Computed values

compound	space group	system	theory	remark	energy of substitution [eV]
Ca3Ge4Pt2Rh2	C2/m	In substitutional on Ge (3-fold site), on 1 of 12 sublattice sites	MACE-MPA-0 (machine-learned potential)	-	0.68
Y3O	R-3c	P substituting for O, 1 in 8	DFT-r2SCAN	-	3.44
CoFe3Ni3Pt	P4mm	Li substitutional on Ni (next to 4 Fe, 4 Ni and 4 Pt), on 1 of 12 sublattice sites	DFT-PBEsol	-	-0.02
AsCuZn	F-43m	Ga substitutional on Zn, on 1 of 8 sublattice sites	DFT (LDA)	doubtful: it includes the strain energy of another functional's geometry	0.09
AlCr6P	Pm-3	Fe substitutional on Cr, on 1 of 24 sublattice sites	DFT-r2SCAN	-	0.75
monoclinic gallium sesquisulfide	Cc	Ge substitutional on Ga (site 2 of 2), on 1 of 12 sublattice sites	DFT-r2SCAN	doubtful: a missing or small moment may come from starting with too little spin, or none	2.30
thortveitite-type indium disilicate	-	Ga substitutional on Si, on 1 of 8 sublattice sites	DFT-HSE06	-	6.15
NiRhScSi3	C2/m	Ga substitutional on Si (3-fold site), on 1 of 24 sublattice sites	vdW-DF-cx	doubtful: it includes the strain energy of another functional's geometry	0.31
C5Ta4Ti	R-3m	P substitutional on C (site 2 of 3), on 1 of 20 sublattice sites	DFT-r2SCAN	-	2.09
Hf5S6Se2Te2	Cm	vanadium substitutional on Hf (next to 4 S, 1 Se and 1 Te), on 1 of 10 sublattice sites	r2SCAN+D3(BJ)	doubtful: two programs disagree under rVV10	2.39
MoSeTe3W	P3m1	Bi substitutional on Mo (site 1 of 2), on 1 of 6 sublattice sites	DFT-HSE06	doubtful: it includes the strain energy of another functional's geometry	4.39
HfN2Sc	P4/mmm	Bi substitutional on Hf, on 1 of 8 sublattice sites	rMS-RPBEl	doubtful: it includes the strain energy of another functional's geometry	7.30